DFT results

Q: What does r2SCAN give for a Mn-for-Pt substitution (next to 3 Co, 7 Ni and 2 Pt) in monoclinic Co$_{2}$Pt$_{3}$Ni$_{4}$ [C2/m] (1 of 12 replaced)?
A: The ΔE$_{sub}$ is -0.3 eV.

Q: What does HSE06 give for a Ga-for-Si substitution (next to 8 Nb and 2 Si) in monoclinic TaNb$_{4}$Si$_{3}$ [C2/c] (1 of 12 replaced)?
A: The ΔE$_{sub}$ is 0.9 eV.